1. α-cristobalite SiO2(101) with 4.9 single silanols per nm², band of the umbrella of CH3 bonded to C (mixed with the bend of CH bonded to two C and O; 5 modes per cell) at the reacting site after the step O-SiMe3* + [AlMe2(OiPr)]2 → O-Al2Me3(OiPr)2* + SiMe4 (earlier: SiMe3(NMe2) binds at O-H and loses NMe2 as HNMe2), 1.6 nm² cell: rev-vdW-DF2 (remark: such values missed their lab check in r2SCAN+rVV10; the product may have lower forms) intensity-weighted band centre (harmonic) 1360 cm-1